## CO on unterminated Si(111)-(2×2) adatom/rest-atom surface, coverage 0.65 per nm², intact
ωB97M-V//r2SCAN+rVV10 results
remark: the same calculation in r2SCAN+rVV10 missed its lab check; at best metastable, as a reacted form is lower in r2SCAN+rVV10
adsorption energy (negative if bound): 0.09 eV

## amorphous In-Ga-Zn oxide (In:Ga:Zn = 2:3:1), O atom (of a hydroxyl; neighbours Ga at 2.03 Å (which has 5 O), Ga at 2.05 Å (6 O), Ga at 2.28 Å (6 O); H at 0.978 Å; 0.98 Å from the defect) at interstitial H (charge +1; as a hydroxyl; nearest metals Ga at 2.4 Å, Ga at 2.5 Å, In at 2.7 Å, Ga at 2.9 Å and Ga at 3.0 Å), 1 eV broadening, energy scale calibrated to ZnO's measured peak
r2SCAN with a full core hole results
remark: not checked against measurements; a learned potential made the glass
peak cross-section of the O K-edge absorption (1st of 2 peaks): 1.79 Mb
peak cross-section of the O K-edge absorption (2nd of 2 peaks): 1.26 Mb

## near-interface H_i at the In₀.₅Ga₀.₅As(110)/Al₂O₃ interface, 0.3 Å into the amorphous Al2O3 from interface 2, the lower (110) face of In0.5Ga0.5As against Al2O3, bonded to 1 As at charge +1, bonded to 1 Al + 1 Ga at charge -1, Fermi level at the VBM of In0.5Ga0.5As, against H2 molecules
HSE06 results
remark: one site in one model; not checked against measurements
formation energy (charge +1): -0.45 eV

## otherwise H-covered Ge(110), reaction F* + H* → HF(g) (recombinative desorption) at two bonded surface atoms (Ge-F and Sn-H), 1.36 nm² cell
transition-state theory on RPBE//r2SCAN+rVV10 results
remark: r2SCAN+rVV10 missed its lab check on barriers
log10 of the rate constant of crossing the barrier in s⁻¹ (300 °C): -2.4
log10 of the rate constant of crossing the barrier in s⁻¹ (400 °C): -0.1
log10 of the rate constant of crossing the barrier in s⁻¹ (500 °C): 1.6

## Mo-O scission by HOAc (aqueous, MoO₃ modeled as the cluster MoO₂(OH)-OMoO₂OH), 3 further explicit waters, etchant at 1 mol/L, a path on which the metal first binds the new group
ωB97M-V/SMD//B3LYP-D4 results
remark: this method missed its lab check; the metal has fewer neighbors than in many solids, so may react far more easily than its film; the metal may hold too few waters; ωB97M-V's barriers on metals are below measured ones; forms with a further bridge, which can be much lower, were left out
Gibbs energy barrier at 25 °C (largest rise from the reactants or any minimum reached first): 42.1 kJ/mol
log10 of the Eyring rate per bond in s⁻¹ (25 °C, 1 mol/L of etchant): 5.4

## amorphous SiO₂ bearing 4.1 OH groups per square nanometer, Cl atom (bonded to Nb; Cl-Nb 2.33 Å; one of 4 alike) of intact adsorbed NbCl5, coverage 0.69 per nm²
PBEsol ΔSCF on r2SCAN+rVV10 geometries results
remark: not checked against measurements; one small patch, and a learned potential made the glass; the surface is metastable, as it has a lower form
core-level Cl 2p3/2 binding-energy shift (relative to Cl bonded to Nb in gaseous NbCl5, a mean over 5 such atoms): -1.37 eV

## B3-type AlN with cation-site occupancies of 25% Be and 25% Sn, stress-free, one quasi-random Al24Be12Sn12N48 cell
r2SCAN+rVV10 results
effective coordination number of N: 3.8
mean bond length of N: 1.905 Å

## R3m-phase InGaZnO₄ doped on the Zn site at Pb/(Pb + Zn) = 25 at.% (3.1×10²¹ Pb atoms/cm³), crystal with Ga and Zn in separate layers, periodic array of neutral dopants, at the undoped r2SCAN lattice, site symmetry m, no spin-orbit coupling
TASK on r2SCAN geometries results
remark: not checked against measurements; the host is distorted throughout the cell
calculated mean energy of the impurity band in the gap (above the valence band edge): 1.63 eV
calculated bottom of the impurity band in the gap (above the valence band edge): 0.98 eV
calculated top of the impurity band in the gap (above the valence band edge): 1.82 eV
filling of the impurity band in the gap: 100 %
share on Pb of the impurity band in the gap: 30 %
share on Pb's neighbors of the impurity band in the gap: 56 %